Simulation summary

cubic Tm₃Ni₆Al₂ [Im3̄m, no. 229] was studied in r²SCAN, where its electrons per atom (filled shells, Tm 5d) equals 2.2, its band centre from the Fermi level (filled shells, Tm 5d) equals -2.52 eV, its electrons per atom (filled shells, Ni 3d) equals 8.9, its band centre from the Fermi level (filled shells, Ni 3d) equals -2.08 eV, its electrons per atom (filled shells, Al 3p) equals 2.4 and its band centre from the Fermi level (filled shells, Al 3p) equals -3.30 eV.
Within r2SCAN+rVV10, monoclinic CuNb₂Se₄S₂ [C2/m, no. 12] is found to have an electrons per atom (filled shells, Cu 3d) of 9.5, a band centre from the Fermi level (filled shells, Cu 3d) of -3.71 eV, an electrons per atom (filled shells, Nb 4d) of 4.0, an electrons per atom (filled shells, Se 4p) of 4.3, a band centre from the Fermi level (filled shells, Se 4p) of -3.18 eV and an electrons per atom (filled shells, S 3p) of 4.4.
La2Au3ZnAl4 [P-4m2] was studied in r²SCAN, where its electrons per atom (filled shells, Zn 3d) equals 9.9, its band centre from the Fermi level (filled shells, Zn 3d) equals -7.46 eV, its electrons per atom (filled shells, Al 3p) equals 2.4 and its band centre from the Fermi level (filled shells, Al 3p) equals -2.83 eV.
Within r²SCAN, monoclinic Ba₃CoC₄ [C2/m, no. 12] is found to have an electrons per atom (filled shells, Ba 5p) of 6.0, a band centre from the Fermi level (filled shells, Ba 5p) of -14.06 eV, an electrons per atom (filled shells, Co 3d) of 7.9, a band centre from the Fermi level (filled shells, Co 3d) of -1.76 eV, an electrons per atom (filled shells, C 2p) of 3.5 and a band centre from the Fermi level (filled shells, C 2p) of -4.54 eV.
tetragonal HfTi₄Zn [P4/mmm, no. 123] was studied in r²SCAN, where its electrons per atom (filled shells, Hf 5d) equals 3.3, its band centre from the Fermi level (filled shells, Hf 5d) equals -1.51 eV, its electrons per atom (filled shells, Ti 3d) equals 2.9, its band centre from the Fermi level (filled shells, Ti 3d) equals -1.28 eV, its electrons per atom (filled shells, Zn 3d) equals 9.9 and its band centre from the Fermi level (filled shells, Zn 3d) equals -7.30 eV.
Within r²SCAN, trigonal EuB₁₂H₁₂ [P31c, no. 159] is found to have an electrons per atom (filled shells, Eu 5d) of 0.9, a band centre from the valence band top (filled shells, Eu 5d) of -6.32 eV, an electrons per atom (filled shells, Eu 4f) of 7.0, a band centre from the valence band top (filled shells, Eu 4f) of -0.04 eV, an electrons per atom (filled shells, B 2p) of 2.4 and a band centre from the valence band top (filled shells, B 2p) of -5.97 eV.
Within r²SCAN, tetragonal BaCoPdSb₂ [P4/nmm, no. 129] is found to have an electrons per atom (filled shells, Sb 5s) of 1.7, a band centre from the Fermi level (filled shells, Sb 5s) of -9.57 eV, an electrons per atom (filled shells, Sb 5p) of 3.9 and a band centre from the Fermi level (filled shells, Sb 5p) of -3.10 eV.
trigonal NaPbYBr₆ [P3̄1c, no. 163] was studied in r2SCAN+rVV10, where its electrons per atom (filled shells, Pb 6s) equals 2.0, its band centre from the valence band top (filled shells, Pb 6s) equals -6.42 eV, its electrons per atom (filled shells, Pb 6p) equals 1.3, its electrons per atom (filled shells, Y 4d) equals 1.7, its electrons per atom (filled shells, Br 4p) equals 5.5 and its band centre from the valence band top (filled shells, Br 4p) equals -1.54 eV.
Within r2SCAN+U, orthorhombic TbCuB₅O₁₀ [Ibam, no. 72] is found to have an electrons per atom (filled shells, Tb 5d) of 1.1, a band centre from the valence band top (filled shells, Tb 5d) of -3.79 eV, an electrons per atom (filled shells, Cu 3d) of 9.2, a band centre from the valence band top (filled shells, Cu 3d) of -3.04 eV, an electrons per atom (filled shells, B 2p) of 1.1 and a band centre from the valence band top (filled shells, B 2p) of -5.59 eV.
CuAl [I41/amd] was studied in r²SCAN, where its electrons per atom (filled shells, Cu 3d) equals 9.7, its band centre from the Fermi level (filled shells, Cu 3d) equals -4.10 eV, its electrons per atom (filled shells, Al 3p) equals 2.6 and its band centre from the Fermi level (filled shells, Al 3p) equals -4.55 eV.
Within r²SCAN, ScHfP2 [I41/amd] is found to have an electrons per atom (filled shells, Sc 3d) of 1.9, a band centre from the Fermi level (filled shells, Sc 3d) of -3.36 eV, an electrons per atom (filled shells, Hf 5d) of 3.0, an electrons per atom (filled shells, P 3p) of 3.9 and a band centre from the Fermi level (filled shells, P 3p) of -3.88 eV.
Within r²SCAN, orthorhombic BaIn₂Ga₄ [Immm, no. 71] is found to have an electrons per atom (filled shells, Ga 4s) of 1.1, a band centre from the Fermi level (filled shells, Ga 4s) of -6.53 eV, an electrons per atom (filled shells, Ga 4p) of 2.3 and a band centre from the Fermi level (filled shells, Ga 4p) of -3.11 eV.
Within r²SCAN, GdYO2 [R-3m] is found to have an electrons per atom (filled shells, Gd 5d) of 1.8, a band centre from the Fermi level (filled shells, Gd 5d) of -2.28 eV, an electrons per atom (filled shells, Gd 4f) of 7.0, a band centre from the Fermi level (filled shells, Gd 4f) of -5.41 eV, an electrons per atom (filled shells, Y 4d) of 1.2 and a band centre from the Fermi level (filled shells, Y 4d) of -5.45 eV.
hexagonal SrMg₂Pt₃ [P6/mmm, no. 191] was studied in r²SCAN, where its electrons per atom (filled shells, Pt 5d) equals 9.4 and its band centre from the Fermi level (filled shells, Pt 5d) equals -3.09 eV.
Within r²SCAN, orthorhombic Sc₃Cu₄Ga₄ [Immm, no. 71] is found to have an electrons per atom (filled shells, Sc 3d) of 1.8, a band centre from the Fermi level (filled shells, Sc 3d) of -1.71 eV, an electrons per atom (filled shells, Cu 3d) of 9.7, a band centre from the Fermi level (filled shells, Cu 3d) of -3.31 eV, an electrons per atom (filled shells, Ga 4s) of 1.3 and a band centre from the Fermi level (filled shells, Ga 4s) of -6.63 eV.
Within r²SCAN, monoclinic K₃Bi₂(PO₄)₃ [C2/c, no. 15] is found to have an electrons per atom (filled shells, K 3p) of 6.0, a band centre from the valence band top (filled shells, K 3p) of -11.54 eV, an electrons per atom (filled shells, Bi 6s) of 1.8, a band centre from the valence band top (filled shells, Bi 6s) of -7.94 eV, an electrons per atom (filled shells, Bi 6p) of 1.2 and a band centre from the valence band top (filled shells, Bi 6p) of -4.42 eV.
orthorhombic LaRh₆In₅ [Cmmm, no. 65] was studied in r²SCAN, where its electrons per atom (filled shells, La 5d) equals 2.3, its band centre from the Fermi level (filled shells, La 5d) equals -3.18 eV, its electrons per atom (filled shells, La 4f) equals 0.3, its band centre from the Fermi level (filled shells, La 4f) equals -2.28 eV, its electrons per atom (filled shells, Rh 4d) equals 8.5 and its band centre from the Fermi level (filled shells, Rh 4d) equals -2.39 eV.
orthorhombic LaCoSb₃ [Pbcm, no. 57] was studied in r²SCAN, where its electrons per atom (filled shells, La 5d) equals 2.2, its band centre from the Fermi level (filled shells, La 5d) equals -2.68 eV, its electrons per atom (filled shells, La 4f) equals 0.2, its band centre from the Fermi level (filled shells, La 4f) equals -1.56 eV, its electrons per atom (filled shells, Co 3d) equals 8.0 and its band centre from the Fermi level (filled shells, Co 3d) equals -1.78 eV.
Within r²SCAN, monoclinic Au₈InSi₂ [C2/m, no. 12] is found to have an electrons per atom (filled shells, Au 5d) of 9.7, a band centre from the Fermi level (filled shells, Au 5d) of -4.81 eV, an electrons per atom (filled shells, In 5s) of 1.4, a band centre from the Fermi level (filled shells, In 5s) of -6.04 eV, an electrons per atom (filled shells, In 5p) of 2.4 and a band centre from the Fermi level (filled shells, In 5p) of -3.59 eV.
triclinic C₁₀H₈ClNO [P1̄, no. 2] was studied in r2SCAN+rVV10, where its electrons per atom (filled shells, N 2p) equals 3.5, its band centre from the valence band top (filled shells, N 2p) equals -3.75 eV, its electrons per atom (filled shells, Cl 3p) equals 5.1 and its band centre from the valence band top (filled shells, Cl 3p) equals -3.16 eV.
triclinic CsMnSn₃O₈ [P1, no. 1] was studied in r2SCAN+U, where its electrons per atom (filled shells, Sn 5p) equals 0.9, its band centre from the valence band top (filled shells, Sn 5p) equals -4.89 eV, its electrons per atom (filled shells, O 2p) equals 5.1 and its band centre from the valence band top (filled shells, O 2p) equals -3.37 eV.
Within r²SCAN, Ni13In9 [C2/m] is found to have an electrons per atom (filled shells, Ni 3d) of 8.9, a band centre from the Fermi level (filled shells, Ni 3d) of -1.61 eV, an electrons per atom (filled shells, In 5s) of 1.2, a band centre from the Fermi level (filled shells, In 5s) of -6.20 eV, an electrons per atom (filled shells, In 5p) of 2.3 and a band centre from the Fermi level (filled shells, In 5p) of -3.71 eV.
Within r²SCAN, Bi3AlSb2O11 [Pc] is found to have an electrons per atom (filled shells, Bi 6s) of 1.8, a band centre from the valence band top (filled shells, Bi 6s) of -8.11 eV, an electrons per atom (filled shells, Bi 6p) of 1.3, a band centre from the valence band top (filled shells, Bi 6p) of -3.57 eV, an electrons per atom (filled shells, Al 3p) of 0.7 and a band centre from the valence band top (filled shells, Al 3p) of -3.92 eV.
Within r²SCAN, Ni2Pd4Zn [C2/m] is found to have an electrons per atom (filled shells, Ni 3d) of 8.7, a band centre from the Fermi level (filled shells, Ni 3d) of -1.88 eV, an electrons per atom (filled shells, Pd 4d) of 9.4, a band centre from the Fermi level (filled shells, Pd 4d) of -2.91 eV, an electrons per atom (filled shells, Zn 3d) of 10 and a band centre from the Fermi level (filled shells, Zn 3d) of -7.13 eV.